DFT results

Ru in P6₃/mmc, cleavage along a (0001) plane doped with Zr at Ru sites, 1 Zr per 4 primitive in-plane unit cells (planar density 3.95 × 10¹⁴ cm⁻²), electrically neutral cell, fracture plane between layers initially 2.13 Å apart; RPBE on rescaled r²SCAN geometries (remark: not checked against measurements); change in the rigid work of separation per Zr atom (from the pure crystal's) -0.59 eV; peak traction (in rigid separation, estimated at r2SCAN's peak opening) 31.2 GPa; relative change in the peak traction (from the pure crystal's, estimated at r2SCAN's peak opening) -10.5 %